Calculated properties

SevenNet-l3i5 (machine-learned potential) gives BaPI (#9) (ε_biax = +2.4% in the (100) plane) an energy difference ΔE with respect to the unstrained lattice of 2.873 meV/atom and a half-trace of the in-plane stress tensor (compression negative) of 0.456 GPa. PBE+D3(BJ) predicts that InGaAlP₃ (#44) (ε_biax = +3% in the (001) plane) has an electron band mass of 0.12 m_0. MACE-MPA-0 (machine-learned potential) predicts that CaTaFe₄ (#216) has a wavenumber of the lowest-lying optical phonon at the Brillouin zone centre (negative if imaginary) of 101.2 1/cm. DFT (PBE) gives SnGe (F-43m) a mass per unit volume of 5.296 g cm⁻³, a mean nearest-neighbour distance of 2.691 Å, a unit-cell edge length a of 6.214 Å and a d_min(Sn–any atom) of 2.691 Å. DFT (PBE) gives Lu₃TaO₇ (#65) a formation enthalpy of -3.40 eV atom⁻¹. CHGNet 0.3.0 (machine-learned potential) gives RuNi₃Si₄ (#6) (ε_biax = +1% in the (001) plane) a cell volume per atom of 12.7 Å3/atom. DFT (PBE) gives BaMgS₂ (#166) (constrained to the SrMgS₂ lattice) a wavenumber of the lowest-lying optical phonon at the Brillouin zone centre (negative if imaginary) of 128.1 1/cm, a one-third of the trace of the high-frequency dielectric tensor of 5.872, a mean long-wavelength refractive index of 2.423 and a n_e − n_o of 0.076. DFT (PBE) predicts that SnC (#156) has an electron band mass of 0.09 m_0. PET-OMat-S (machine-learned potential) predicts that ZrPt₂NiSi₄ (#6) has a cell volume per atom of 15.6 Å3/atom. HSE06@PBE gives Li₆AsO₅Cl (#216) (ε_biax = +1.5% in the (001) plane) a calculated energy gap of 5.58 eV. DFT-LDA gives Mo₃C (#63) (at p = 6 GPa) a DOS within ~0.2 eV of E_F of 0.652 states/eV per atom. r2SCAN meta-GGA gives Au₂ZnGeS₄ (#121) (constrained to the Au₂ZnSnS₄ lattice) a mean nearest-neighbour distance of 2.375 Å and an average of the 4 shortest interatomic distances from the Ge site of 2.295 Å.